Simulation summary

| formula | symmetry | method | bulk elastic modulus [GPa] |
|---|---|---|---|
| Cs2NiFeO4 (cesium nickel iron oxide) | P21 | r²SCAN+U | 57 |
| thallium(I) metavanadate (TlVO3) | Pm-3m | DFT-r2SCAN | 196 |
| CdFe2Te4 (cadmium iron telluride) | Pmn21 | DFT-r2SCAN | 25 |
| intermetallic Ti2MnZnGa4 | P4/mmm | DFT-PBEsol | 122 |
| GeAs4Te7 | P-3m1 | r²SCAN+D4 | 35 |
| TaMo2N3 (tantalum molybdenum nitride) | P-6m2 | DFT-r2SCAN | 362 |
| L21 Co2ZrSn | - | DFT-PBEsol | 175 |
| V2Mn4Si5 | Ibam | DFT-r2SCAN | 157 |
| Zr3Os3Si2B | P-62m | DFT-r2SCAN | 228 |
| bismuth orthovanadate (BiVO4) | C2/c | DFT-r2SCAN | 78 |
| GaGeO3 | P-31m | DFT-r2SCAN | 137 |
| Ru3O8 (ruthenium oxide) | R3 | DFT-r2SCAN | 100 |
| B2 Be3 Si1 | P42/nmc | DFT-r2SCAN | 163 |
| Li2PtO2 (lithium platinum oxide) | Immm | DFT-r2SCAN | 103 |
| strontium oxyorthosilicate (Sr3SiO5) | P4/ncc | DFT-r2SCAN | 63 |
| Mn3S4 (manganese sulfide) | C2/m | r²SCAN+rVV10 | 40 |
| Ba2 H3 La1 O6 Ti3 | P4/mmm | DFT-r2SCAN | 129 |
| CsCr2OsO6 (cesium chromium osmium oxide) | P6322 | r²SCAN+U | 58 |
| Ge1 H2 Mg1 O4 | P21 | r²SCAN+rVV10 | 152 |
| Ca1 La1 Mn1 Nb1 O6 | P21 | r²SCAN+U | 148 |
| N1 O1 Sb1 Th2 | P3m1 | r²SCAN+rVV10 | 123 |
| FePtTe3 | Pc | DFT-r2SCAN | 30 |
| Na4MnO4 (sodium manganese oxide) | Fmm2 | r²SCAN+U | 56 |
| V4Fe8Ga3Si (vanadium iron gallium silicide) | Pm-3m | DFT-r2SCAN | 158 |